* amorphous InGaZnO4, O atom (bonded to 3 In and 1 Zn; 2.75 Å from the defect) at interstitial H (charge -1; as H on metal; nearest metals Zn at 1.8 Å, Ga at 1.8 Å, In at 2.1 Å, In at 2.7 Å and Zn at 3.1 Å): r2SCAN (remark: not checked against measurements; a learned potential made the glass; usually not the lowest form at this charge; without the cell's charged background, about 0.2 eV higher per unit of positive charge; with the core hole its sign may differ) initial-state oxygen 1s core-electron binding energy minus its mean value in the film without defects 0.13 eV, initial-state chemical shift of the O 1s XPS binding energy from the same atom's defect-free value -0.13 eV